Task: estimate the rev-vdW-DF2 result for O diffusion along the coincidence interface of Ir(111) with two sheets of graphene (matched at 13:16 surface cells, rotated by 13.9°, graphene strained by -0.5% and -0.5%) (remark: the same calculation in r2SCAN missed its lab check; an idealized interface).
Answer: O_i migration barrier, [-101] direction 0.72 eV and O_i migration barrier, [1-21] direction 0.72 eV